SiH2I2 adsorbed on bare NiSi(010), in the setting Pnma, whose b is the shortest axis, coverage 0.89 per nm², intact
functional: r2SCAN+rVV10
remark: partly dissociated, with a bond stretched by over 18%; the thin slab distorts; the surface is metastable, as it has a lower form; at best metastable, as a reacted form is lower in r2SCAN+rVV10
shortest bond from adsorbate I to surface Si: 2.62 Å
shortest bond from adsorbate Si to surface Si: 2.38 Å
largest change in I-Si bond length on adsorption: 0.485 Å
largest change in Si-H bond length on adsorption: 0.018 Å

SiI3OCH(CH3)2 on the silicon-terminated (021) surface of C49-phase TiSi2 (lattice parameters a < c < b)
functional: rev-vdW-DF2
shortest bond from adsorbate I to surface Si: 2.96 Å
shortest bond from adsorbate I to surface Ti: 2.98 Å
C-C bond length within the adsorbate: 1.52 Å
C-O bond length within the adsorbate: 1.47 Å
O-Si bond length within the adsorbate: 1.63 Å
longest Si-I bond length within the adsorbate: 2.62 Å

SiH3I adsorbed on Si-terminated IrSi(011) (axes b < a < c)
functional: rev-vdW-DF2
remark: some starts fell apart, so it may be short-lived
shortest bond from adsorbate I to surface Si: 3.02 Å
longest Si-H bond length within the adsorbate: 1.53 Å
Si-I bond length within the adsorbate: 2.50 Å

adsorbed I2 on Si-terminated tetragonal WSi2(112)
functional: rev-vdW-DF2
remark: some starts fell apart, so it may be short-lived
shortest bond from adsorbate I to surface Si: 2.57 Å
I-I bond length within the adsorbate: 2.98 Å

I2 adsorbed on Si-terminated CoSi2(111)
functional: rev-vdW-DF2
remark: some starts fell apart, so it may be short-lived
shortest bond from adsorbate I to surface Si: 2.61 Å
shortest bond from adsorbate I to surface Co: 2.93 Å
I-I bond length within the adsorbate: 2.99 Å